DFT results

With r2SCAN on r2SCAN+rVV10 geometries, we obtain for a Cl atom (in Cl5Ta; bonded to Ta; Cl-Ta 2.32 Å; one of 3 alike) of reacted TaCl5 (inserted into a surface Si-O bond) on dehydrated amorphous SiO₂ with strained, exposed Si sites and 1.4 free OH/nm² (coverage 0.69 per nm²) (remark: one small patch, and a learned potential made the glass; the surface is metastable, as it has a lower form; other products may be lower) a Bader charge of Cl (ground state) of -0.52 e, a Bader charge of Cl (with the core hole, counting its charge) of 0.10 e, an adsorbate's gain of Bader electrons with the core hole (which overstates the charge transfer) of 0.13 and a range of the initial-state Cl 2p3/2 shifts over the like atoms (highest less lowest) of 0.12 eV.

With r2SCAN on r2SCAN+rVV10 geometries, we obtain for a Cl atom (bonded to Si of the surface) of reacted Cl2 (split into Cl (on Si) and Cl (with no bond to the surface)) on Si(100)-(2×1) with every dimer capped by one NH₂ and one H, the NH₂ groups aligned on one side of the row (coverage 0.85 per nm²) (remark: other products may be lower) a Bader charge of Cl (ground state) of -0.78 e, a Bader charge of Cl (with the core hole, counting its charge) of -0.04 e and an adsorbate's gain of Bader electrons with the core hole (which overstates the charge transfer) of 0.23.

Calculations on a Cl atom (bonded to Ta) of intact adsorbed TaCl5 on clean Ru(0001) (coverage 0.99 per nm²) with r2SCAN on r2SCAN+rVV10 geometries yield a Bader charge of Cl (ground state) of -0.57 e.

With r2SCAN on r2SCAN+rVV10 geometries, we obtain for a Cl atom (in ClH7HfN3Si; bonded to Si; accepting an H bond from N) of the adsorbed product of the step Hf-N-H* + SiH2Cl2 → Hf-N-SiH2Cl* + HCl (earlier: HfCl4 binds at N-H and loses Cl as HCl, then NH3 replaces the grafted group's Cl with NH2, releasing HCl (three times)) on NH₂/NH-terminated β-Si₃N₄(0001) with 6.0 NH₂ nm⁻² and 6.0 NH nm⁻² (coverage 0.67 per nm²) (remark: the product may have lower forms) a Bader charge of Cl (ground state) of -0.81 e, a Bader charge of Cl (with the core hole, counting its charge) of 0.00 e and an adsorbate's gain of Bader electrons with the core hole (which overstates the charge transfer) of 0.12.

Calculations on a Cl atom (bonded to Al of the surface) of the adsorbed product of the step MoO2Cl2 → MoO2Cl* + Cl* on AlN(101̄0) (clean surface) (coverage 1.08 per nm²) with r2SCAN on r2SCAN+rVV10 geometries (remark: the product may have lower forms) yield a Bader charge of Cl (ground state) of -0.80 e, a Bader charge of Cl (with the core hole, counting its charge) of -0.02 e and an adsorbate's gain of Bader electrons with the core hole (which overstates the charge transfer) of 0.16.

With r2SCAN on r2SCAN+rVV10 geometries, we obtain for a Cl atom (bonded to Al, and to Ta of the surface; one of 2 alike) of intact adsorbed AlCl3 on bare cubic TaN(100), distorted (coverage 0.65 per nm²) (remark: the thin slab distorts; the surface is metastable, as it has a lower form) a Bader charge of Cl (ground state) of -0.78 e, a Bader charge of Cl (with the core hole, counting its charge) of -0.08 e and an adsorbate's gain of Bader electrons with the core hole (which overstates the charge transfer) of 0.33.

Calculations on a Cl atom (in Cl3Hf; bonded to Hf; Cl-Hf 2.37 Å) of the adsorbed product of the step HfCl4 → HfCl3* + Cl* on uncovered (111) face of In₂O₃ in its bixbyite form (coverage 0.56 per nm²) with r2SCAN on r2SCAN+rVV10 geometries (remark: the product may have lower forms) yield a Bader charge of Cl (ground state) of -0.65 e, a Bader charge of Cl (with the core hole, counting its charge) of 0.08 e and an adsorbate's gain of Bader electrons with the core hole (which overstates the charge transfer) of 0.22.

With r2SCAN on r2SCAN+rVV10 geometries, we obtain for a Cl atom (bonded to B) of intact adsorbed BCl3 on bare a-InGaZnO₄ (coverage 0.86 per nm²) (remark: one small patch, and a learned potential made the glass; partly dissociated, with a bond stretched by over 18%; at best metastable, as a reacted form is lower) a Bader charge of Cl (ground state) of -0.71 e, a Bader charge of Cl (with the core hole, counting its charge) of 0.06 e and an adsorbate's gain of Bader electrons with the core hole (which overstates the charge transfer) of 0.16.

Calculations on a Cl atom (bonded to 3 Mo of the surface) of reacted HCl (split into Cl (on Mo) and H (on Mo)) on Mo(110), with half a layer of O in threefold hollows (2×1) (coverage 0.89 per nm²) with r2SCAN on r2SCAN+rVV10 geometries (remark: other products may be lower) yield a Bader charge of Cl (ground state) of -0.53 e, a Bader charge of Cl (with the core hole, counting its charge) of -0.03 e and an adsorbate's gain of Bader electrons with the core hole (which overstates the charge transfer) of 0.50.

With r2SCAN on r2SCAN+rVV10 geometries, we obtain for a Cl atom (in BCl2; bonded to B; Cl-B 1.84 Å) of reacted BCl3 (split into BCl2 (on O) and Cl (on Al)) on amorphous Al₂O₃ with a surface fluorine density of 7.2 nm⁻² (coverage 0.90 per nm²) (remark: one small patch, and a learned potential made the glass; the surface is metastable, as it has a lower form; other products may be lower) a Bader charge of Cl (ground state) of -0.72 e, a Bader charge of Cl (with the core hole, counting its charge) of 0.02 e and an adsorbate's gain of Bader electrons with the core hole (which overstates the charge transfer) of 0.14.

With r2SCAN on r2SCAN+rVV10 geometries, we obtain for a Cl atom (bonded to Si; one of 2 alike) of intact adsorbed SiCl4 on RuAl(110) (clean surface) (coverage 1.00 per nm²) (remark: at best metastable, as a reacted form is lower; a charge-transfer final state, so the main line may lie higher) a Bader charge of Cl (with the core hole, counting its charge) of -0.12 e and an adsorbate's gain of Bader electrons with the core hole (which overstates the charge transfer) of 0.75.

Calculations on a Cl atom (in C3H7Cl2Si; bonded to Si) of reacted Si(nPr)Cl3 (split into C3H7Cl2Si (on Cu) and Cl (on Cu)) on bare Cu(111) (coverage 1.14 per nm²) with r2SCAN on r2SCAN+rVV10 geometries (remark: other products may be lower) yield a Bader charge of Cl (ground state) of -0.74 e, a Bader charge of Cl (with the core hole, counting its charge) of -0.07 e and an adsorbate's gain of Bader electrons with the core hole (which overstates the charge transfer) of 0.60.

With r2SCAN on r2SCAN+rVV10 geometries, we obtain for a Cl atom (bonded to V; one of 3 alike) of gaseous trichlorooxovanadium (VOCl3) (isolated molecule) a Bader charge of Cl (ground state) of -0.44 e and a Bader charge of Cl (with the core hole, counting its charge) of 0.16 e.

Calculations on a Cl atom (in ClMoO2; bonded to Mo) of the adsorbed product of the step Si-H* + MoO2Cl2 → Si-MoO2Cl* + HCl on H-terminated Si₀.₅Ge₀.₅(100)-(2×1) (one H per dimer atom) (coverage 0.82 per nm²) with r2SCAN on r2SCAN+rVV10 geometries (remark: one random arrangement of the alloy; the product may have lower forms) yield a Bader charge of Cl (ground state) of -0.53 e.

With r²SCAN, we obtain for chlorine trapped by the nitrogen vacancy in titanium mononitride (TiN) (Fm3̄m, cubic) (Cl next to 6 Ti and 12 N) a Bader charge of Cl of -0.87 e and a Bader volume of Cl of 15.2 Å³.

Calculations on a Cl atom (bonded to Si, and to Si of the surface) of intact adsorbed SiCl4 on NiSi(010) (clean surface, Pnma indexing, b = shortest axis) (coverage 0.89 per nm²) with r2SCAN on r2SCAN+rVV10 geometries (remark: the thin slab distorts; the surface is metastable, as it has a lower form; at best metastable, as a reacted form is lower) yield a Bader charge of Cl (ground state) of -0.73 e, a Bader charge of Cl (with the core hole, counting its charge) of -0.11 e and an adsorbate's gain of Bader electrons with the core hole (which overstates the charge transfer) of 0.54.

Calculations on a Cl atom (in ClOS; bonded to S; accepting an H bond from O) of reacted SOCl2 (split into ClO2S (with O from the slab, on Hf) and Cl (on Hf)) on amorphous HfO2 with 6.7 OH per nm² (coverage 0.84 per nm²) with r2SCAN on r2SCAN+rVV10 geometries (remark: one small patch, and a learned potential made the glass; other products may be lower) yield a Bader charge of Cl (ground state) of -0.46 e, a Bader charge of Cl (with the core hole, counting its charge) of 0.12 e and an adsorbate's gain of Bader electrons with the core hole (which overstates the charge transfer) of 0.24.

Calculations on a Cl atom (bonded to Ni and 2 Al of the surface) of reacted SiH3Cl (split into SiH3 (on Ni) and Cl (on Al and Ni)) on NiAl(110) (clean surface) (coverage 1.08 per nm²) with r2SCAN on r2SCAN+rVV10 geometries (remark: other products may be lower) yield a Bader charge of Cl (ground state) of -0.78 e, a Bader charge of Cl (with the core hole, counting its charge) of -0.16 e and an adsorbate's gain of Bader electrons with the core hole (which overstates the charge transfer) of 0.42.

Calculations on a Cl atom (bonded to 3 Rh of the surface) of reacted SiCl4 (split into Cl3Si (on Rh) and Cl (on Rh)) on clean Rh(111) (coverage 1.01 per nm²) with r2SCAN on r2SCAN+rVV10 geometries (remark: other products may be lower) yield a Bader charge of Cl (ground state) of -0.40 e, a Bader charge of Cl (with the core hole, counting its charge) of -0.01 e and an adsorbate's gain of Bader electrons with the core hole (which overstates the charge transfer) of 0.67.

Calculations on a Cl atom (in Cl3Zr; bonded to Zr, and to Zn of the surface; one of 2 alike) of the adsorbed product of the step O-H* + ZrCl4 → O-ZrCl3* + HCl on hydroxylated wz-ZnO(0001) (5.6 μ-OH nm⁻²) (coverage 0.92 per nm²) with r2SCAN on r2SCAN+rVV10 geometries (remark: the slab has an unscreened polarization field; the product may have lower forms) yield a Bader charge of Cl (ground state) of -0.69 e, a Bader charge of Cl (with the core hole, counting its charge) of 0.02 e, an adsorbate's gain of Bader electrons with the core hole (which overstates the charge transfer) of 0.21 and a range of the initial-state Cl 2p3/2 shifts over the like atoms (highest less lowest) of 0.19 eV.

Calculations on a Cl atom (bonded to Zr; one of 2 alike) of intact adsorbed ZrCl4 on bare Al(111) (coverage 0.91 per nm²) with r2SCAN on r2SCAN+rVV10 geometries yield a Bader charge of Cl (ground state) of -0.64 e, a Bader charge of Cl (with the core hole, counting its charge) of 0.00 e and an adsorbate's gain of Bader electrons with the core hole (which overstates the charge transfer) of 0.70.

Calculations on a Cl atom (in BCl2; bonded to B, and to Ir of the surface) of the adsorbed product of the step BCl3 → BCl2* + Cl* on clean Ir(111) (coverage 0.98 per nm²) with r2SCAN on r2SCAN+rVV10 geometries (remark: the product may have lower forms) yield a Bader charge of Cl (ground state) of -0.54 e, a Bader charge of Cl (with the core hole, counting its charge) of -0.03 e and an adsorbate's gain of Bader electrons with the core hole (which overstates the charge transfer) of 0.70.

With r2SCAN on r2SCAN+rVV10 geometries, we obtain for a Cl atom (bonded to Sn of the surface) of the adsorbed product of the step HfCl4 → HfCl3* + Cl* on bare r-SnO₂(110) (rutile phase) (coverage 0.78 per nm²) (remark: the product may have lower forms) a Bader charge of Cl (ground state) of -0.58 e, a Bader charge of Cl (with the core hole, counting its charge) of 0.10 e and an adsorbate's gain of Bader electrons with the core hole (which overstates the charge transfer) of 0.26.

Calculations on a surface Cl atom (bonded to Ti; level with the surface's top heavy atom; one of 3 alike) of chlorinated rutile TiO2(110), with 2.6 terminal Cl and 2.6 bridging Cl per nm² with r2SCAN on r2SCAN+rVV10 geometries yield a Bader charge of Cl (ground state) of -0.49 e, a Bader charge of Cl (with the core hole, counting its charge) of 0.11 e and a range of the initial-state Cl 2p3/2 shifts over the like atoms (highest less lowest) of 0.17 eV.